Calculated properties

- amorphous oxide of In and Ga in the atomic ratio 1:1, O atom (bonded to 1 In and 2 Ga; 2.53 Å from the defect) at an O vacancy holding one H (charge -1; as H on metal; the missing O was bonded to 3 In and 1 Ga; nearest metals In at 1.6 Å, Ga at 1.7 Å, In at 2.4 Å, In at 2.4 Å and Ga at 3.6 Å): LAK on r2SCAN geometries (remark: such values missed their lab check; a learned potential made the glass; metals trap two of the electrons, and in HSE06 such forms are almost never as stable as charge +1) oxygen-17 quadrupolar coupling C_Q 4.42 MHz
- a-InGaZnO<sub>4</sub> obtained at a quenching rate of 270 K ps⁻¹, O atom (bonded to 2 Ga and 1 Zn; 2.05 Å from the defect) at interstitial H (charge +1; as a hydroxyl; nearest metals Zn at 2.6 Å, In at 2.6 Å, In at 2.7 Å, Zn at 2.9 Å and Ga at 3.2 Å): LAK on r2SCAN geometries (remark: such values missed their lab check; a learned potential made the glass; includes a lasting rearrangement of the glass; the sign means little, as η is near 1) oxygen-17 quadrupolar coupling C_Q 3.94 MHz
- amorphous oxide of Ga and Zn in the atomic ratio 5:1, O atom (bonded to 1 Ga and 2 Zn; 3.92 Å from the defect) at an O vacancy (charge +2; the missing O was bonded to 2 Ga and 1 Zn; nearest metals Ga at 2.0 Å, Ga at 2.1 Å, Zn at 2.5 Å, Ga at 3.6 Å and Zn at 3.7 Å): LAK on r2SCAN geometries (remark: such values missed their lab check; a learned potential made the glass) oxygen-17 quadrupolar coupling C_Q 4.23 MHz
- amorphous oxide of Ga and Zn in the atomic ratio 2:1, O atom (bonded to 3 Ga; 2.68 Å from the defect) at interstitial H (charge -1; as a hydroxyl; nearest metals Ga at 2.5 Å, Zn at 2.5 Å, Ga at 2.5 Å, Ga at 2.7 Å and Ga at 2.8 Å): HSE06 on r2SCAN geometries (remark: such values missed their lab check; a learned potential made the glass; metals trap two of the electrons) oxygen-17 quadrupolar coupling C_Q 6.12 MHz
- amorphous oxide of In and Zn in the atomic ratio 1:3, O atom (bonded to 2 In and 1 Zn; 3.09 Å from the defect) at an O vacancy with one H 3.7 Å away (charge -1; as H on metal; the missing O was bonded to 4 Zn; the metals nearest to the vacant site are Zn at 1.3 Å, Zn at 1.7 Å, Zn at 1.7 Å, Zn at 2.8 Å and In at 3.3 Å): LAK on r2SCAN geometries (remark: such values missed their lab check; a learned potential made the glass; it may ionize in a larger cell; metals trap two of the electrons, and in HSE06 such forms are almost never as stable as charge +1; includes a lasting rearrangement of the glass) oxygen-17 quadrupolar coupling C_Q 3.56 MHz
- amorphous Ga-Zn oxide (Ga:Zn = 1:1), O atom (bonded to 2 Ga and 2 Zn; 3.02 Å from the defect) at an O vacancy holding two H (charge 0; as two H on metals; the missing O was bonded to 2 Ga and 1 Zn; nearest metals Ga at 1.8 Å, Ga at 1.9 Å, Zn at 2.4 Å, Zn at 2.6 Å and Ga at 3.4 Å): r2SCAN (remark: such values missed their lab check; a learned potential made the glass; includes a lasting rearrangement of the glass) oxygen-17 quadrupolar coupling C_Q -1.84 MHz, EFG asymmetry parameter η 0.40
- amorphous oxide of In and Zn in the atomic ratio 5:1, O atom (bonded to 4 In at 2.04 to 2.30 Å), defect-free, quenched sample 6: r2SCAN (remark: such values missed their lab check; a learned potential made the glass) oxygen-17 quadrupolar coupling C_Q 2.68 MHz, EFG asymmetry parameter η 0.80
- amorphous multicomponent oxide with In, Ga and Zn cations in a mole ratio of 4:1:1, O atom (bonded to 2 In and 1 Ga at 1.89 to 2.24 Å), defect-free, quenched sample 5: HSE06 on r2SCAN geometries (remark: such values missed their lab check; a learned potential made the glass) oxygen-17 quadrupolar coupling C_Q 5.09 MHz